Calculated properties

Cd3Be2O5 (space group I4/mmm) was studied in r2SCAN, where its cell volume per atom equals 10.3 Å³ per atom.

the barium scandium selenide Ba2Sc2Se5 (space group Pnma, orthorhombic) was studied in r2SCAN, where its cell volume per atom equals 29.4 Å³ per atom.